[r²SCAN+rVV10//rev-vdW-DF2] CH3NC(CH3)NC + O → CH2NC(CH3)NC + OH reaction with all species adsorbed on Ru(0001) (remark: not checked against measurements): energy change of the surface reaction, each species adsorbed on its own = 0.44 eV
[optB88-vdW on rev-vdW-DF2 geometries] HfO2(001) (monoclinic, clean surface), ordered monolayer of the phosphonic acid C12H27O3P (R-PO(OH)2 → RPO3H* + H*, R = dodecyl, H* on a surface anion), 2.53 molecules/nm², 2 per cell (remark: this kind of calculation missed its lab check; such changes were mostly too negative; protons moved, so the layer isn't quite the equation's product; includes a rearrangement of the surface): work function change upon coating (vacuum level shift, no band bending) = -2.03 eV
[CCSD(T)//ωB97X-D3(BJ)] process CH3CF2CH3(g) + e⁻ → CH3CF2CH2(g) + H⁺(g) + 2e⁻, parent molecule: 2,2-difluoropropane: Eth (thermochemical, 0 K) = 18.05 eV
[transition-state theory on rev-vdW-DF2//r²SCAN+rVV10] bare W(110), reaction SiMe2Cl2 → SiC2H6* + Cl* + Cl* (SiMe2Cl2 = dichlorodimethylsilane), 1.13 nm² cell, gas at 10 Pa (remark: this method missed its lab check on sticking probabilities; with estimated vibrations): log10 k_fwd (k_fwd in s⁻¹, adsorbed reactant) at 250 °C = 8.5
[r²SCAN with spin–orbit coupling + Boltzmann transport with a constant mean free path] LaGeI [P-3m1], at the r2SCAN equilibrium geometry (remark: the same calculation in r2SCAN missed its lab check; without dispersion, so weakly bound layers or chains may lie too far apart; so anisotropic that a polycrystal's value can lie far from the mean; numerically unsure, as it hardly conducts in one direction): apparent Hall density at T = 295 K based on the magnitude of the average RH = 0.231 ×10²² cm⁻³
[HSE06] 3C-carborundum, gold at an interstitial site, each chemical potential set to the energy per atom of the pure element (remark: a lower state may be missing; not checked against measurements): midgap formation energy = 9.29 eV, lowest-formation-energy charge state at midgap = 1 e, defect formation energy ΔHD,q (q = +1, EF = EV) = 8.18 eV
[transition-state theory on r²SCAN+rVV10] amorphous Ta2O5 film surface with an areal OH density of 4.7/nm², reaction O-[C4H12NSi]* + Hf(NMe2)4 → O-Hf(NMe2)3* + [C4H12NSi]NMe2 (Hf(NMe2)4 = tetrakis(dimethylamido)hafnium) at a full inhibitor layer of bis(dimethylamino)dimethylsilane (bound by SiMe2(NMe2)2 + H* → SiC4H12N* + C2H7N; 3.1 per nm²), less one molecule per cell,, 1.27 nm² supercell, gas pressure 10 Pa (remark: not checked against measurements; from a constrained structure, not a true saddle; one patch of a glass that a learned potential made; other bonds change too; the slab has a lower form; the true top may be higher; with estimated vibrations): log10 of the net rate per site in s⁻¹ at 150 °C, ignoring competing reactions = -14.6, log10 of the net rate per site in s⁻¹ at 250 °C, ignoring competing reactions = -13.1, log10 of the net rate per site in s⁻¹ at 350 °C, ignoring competing reactions = -12.1
[rev-vdW-DF2] CoH(PF3) adsorbed on Co(0001) (remark: this method missed its lab check; a ligand is bound by another atom than usual; some starts fell apart, so it may be short-lived): formation energy referenced to solid Co and gas-phase HF, PH3 and H2 = -2.18 eV
[r²SCAN-D4//ωB97X-D3(BJ)] the gas-phase dissociative ionization e⁻ + BBr3(SMe2) → BBr2(SMe2) + Br⁺ + 2 e⁻ (remark: not checked against measurements): Eth (thermochemical, 0 K) = 15.56 eV
[ωB97M-V//ωB97X-D3(BJ)] gas-phase dissociative electron attachment e⁻ + MoCl5(NMe3) → MoCl4(NMe3)⁻ + Cl (remark: not checked against measurements; far from the other functionals): Eth (thermochemical, 0 K) = -1.32 eV
[HSE06 on r²SCAN+rVV10 geometries] GaN in the wurtzite structure, at the equilibrium lattice parameters (remark: this method missed its lab check): calculated band gap = 3.26 eV
[r²SCAN ΔSCF on HSE06 geometries] a-Al2O3 on bixbyite-type In2O3(001), Al atom (bonded to 5 O at 1.82 to 1.94 Å; 5.6 Å into the amorphous Al2O3 from the interface) in a stack (remark: atoms' shifts narrowly missed their lab check; one small model of the interface; the frozen core made Al's shifts 12% off in test molecules): Al 2p core-level shift with respect to the mean binding energy in the a-Al2O3 interior = 0.13 eV
[r²SCAN+rVV10 on r²SCAN geometries] single Cu interstitial in low-density amorphous SiO2, q = +2, midgap Fermi level, mean over the most stable site in each supercell (remark: not checked against measurements; the glass is a bond-switching model): E_sol vs. bulk Cu = 5.20 eV, solution energy referenced to the isolated Cu atom = 1.07 eV
[rev-vdW-DF2] gaseous TiC10H27N3Si in the saturated vapor over solid Ti2(C6H15NSi)2(NMe2)4 (C6H15NSi has SMILES CC(C)(C)[Si](C)(C)[N-2]), molecular solid, space group: P21/c, formula units per primitive cell: 2 (remark: this method missed its lab check on differences between like compounds; melting and decomposition are ignored; this method overstates metal-organics' vapor pressures, on average over tenfold; this functional's sublimation energies depend on the pseudopotentials): mole fraction at T(P_vap = 1 Torr) = 2.8e-17
[HSE06 (relaxed in HSE06)] O-site N dopant in amorphous InGaZnO (In/Ga/Zn = 2/1/1), O site, first coordination shell in the undefected structure: 2 Ga (1.83, 1.84 Å) + 1 Zn (2.03 Å) (remark: a learned potential made the glass; not checked against measurements, and a related check on crystals missed; one site in one model): correlation energy U = -0.24 eV
[r²SCAN+rVV10] baddeleyite-type (P21/c) Hf0.5Zr0.5O2 with Ge substituting 3.12% of the cations and uncompensated vacancies on 3.12% of the O sites, zero pressure, one Zr16Hf15GeO62 SQS: effective coordination of Ge atoms = 1.0, mean bond length of germanium atoms = 1.907 angstrom, effective coordination of Hf atoms = 6.6, mean bond length of hafnium atoms = 2.122 angstrom, effective coordination of Zr atoms = 6.5, mean bond length of zirconium atoms = 2.135 angstrom
[r²SCAN+rVV10] single Sr atom on freestanding monolayer h-BN with a tetravacancy (one N and its three nearest neighbours missing), adatom binding site, substrate supercell of 68 atoms: E_HOMO vs. vacuum level on the side with the atom = -5.71 eV, E_LUMO vs. vacuum level on the side with the atom = -5.05 eV
[r2SCAN] Pca2₁ ZrO2 with 6.25% Y on cation sites, compensated by vacancies on 1.56% of O sites, polar-phase (001) in-plane lattice, ε∥ = -2%, this phase in its lowest-energy epitaxial orientation, single quasirandom Zr30Y2O63 supercell (remark: not checked against measurements): shortest axis of the pseudocubic unit cell = 4.986 angstrom, second-longest pseudocubic lattice parameter = 5.190 angstrom, largest pseudocubic lattice parameter = 5.319 angstrom
[G0W0 from r²SCAN + r²SCAN relaxation energies] A-lanthanum(III) oxide, carbon-for-oxygen substitution, at the 1a Wyckoff position with 6 La + 6 O neighbours, average distance 2.94 Å (remark: r2SCAN misplaces the host's 4f levels; the host's gap may be too narrow; not converged with the cell's size; not checked against measurements): (2−/−) level relative to the valence band maximum = 3.73 eV
[ωB97M(2) with measured sublimation enthalpies] reaction MoH2Cp2(g) + 4 H2(g) → Mo(s) + 5 C2H4(g) (remark: the same calculation in ωB97M-V missed its lab check): ΔH_298K for the reaction = 0.21 eV
[transition-state theory on optB88-vdW//r²SCAN+rVV10] bare (111) face of copper, reaction AcOH → C2H3O2* + H* (by C-H scission; AcOH = acetic acid), 0.88 nm² supercell, gas pressure 10 Pa (remark: r2SCAN+rVV10 missed its lab check on sticking probabilities; with estimated vibrations): log10 k_fwd (k_fwd in s⁻¹, adsorbed reactant) at 250 °C = 0.8
[r²SCAN+rVV10] wurtzite AlN with Be on 25% of the cation sites and Sn on 25% of the cation sites, stress-free, one quasi-random Al24Be12Sn12N48 cell: effective coordination of N atoms = 3.8, mean bond length of nitrogen atoms = 1.898 angstrom
[r2SCAN] low-density a-InGaZnO4 model with ρ = 5.24 g·cm⁻³, O atom (of a hydroxyl; neighbours Zn at 1.95 Å (which has 4 O), In at 2.19 Å (6 O); H at 0.963 Å; 0.96 Å from the defect) at interstitial H (charge -1; as a hydroxyl; nearest metals Zn at 2.5 Å, Ga at 2.7 Å, In at 2.9 Å, Ga at 3.3 Å and Ga at 3.6 Å) (remark: not checked against measurements; a learned potential made the glass; metals trap two of the electrons, and in HSE06 such forms are almost never as stable as charge +1; includes a lasting rearrangement of the glass; without the cell's charged background, about 0.2 eV higher per unit of positive charge; with the core hole its sign may differ): initial-state O 1s binding energy relative to the average for oxygen in the defect-free film = 0.11 eV, initial-state contribution to the O 1s binding energy shift, referenced to the same atom with no defect present = 0.13 eV
[PBE0-D3(BJ)//ωB97X-D3(BJ)] gas-phase ion-pair formation e⁻ + Mg(OH)(OtBu) → Mg(OH)⁻ + OtBu⁺ (rearranged) + e⁻ (remark: not checked against measurements): Eth (thermochemical, 0 K) = 8.66 eV